Calculations on a Si atom (in I2Si; bonded to 2 I, and to Si of the surface) of reacted SiI4 (split into I2Si (on Si) and 2 × I (on Si)) on bare Si(100) in the p(2×2) buckled-dimer reconstruction (coverage 0.85 per nm²) with r2SCAN ΔSCF on r2SCAN+rVV10 geometries (remark: its lab check passed, but had no case like this; other products may be lower) yield a Si 2p3/2 binding energy (referenced to the vacuum level of the adsorbate-free surface, calibrated to one measured line) of 105.67 eV, a Si 2p3/2 core-level shift with respect to the substrate line of 1.42 eV, a Si 2p3/2 initial-state shift vs. the substrate line of 1.10 eV and a final-state contribution to the Si 2p3/2 core-level shift relative to the substrate peak of 0.32 eV.
Calculations on a surface Si atom (bonded to 4 O; 1.4 Å below the surface's top heavy atom; one of 4 alike) of α-cristobalite SiO2(101) surface with 4.9 single silanol groups per nm² with r2SCAN ΔSCF on r2SCAN+rVV10 geometries (remark: its lab check passed, but had no case like this) yield a Si 2p3/2 core ionization energy (vacuum-level reference, calibrated using one measured peak) of 108.74 eV, a Si 2p3/2 core-level shift with respect to the substrate line of 0.10 eV, a Si 2p3/2 initial-state shift vs. the substrate line of -0.04 eV and a final-state contribution to the Si 2p3/2 core-level shift relative to the substrate peak of 0.14 eV.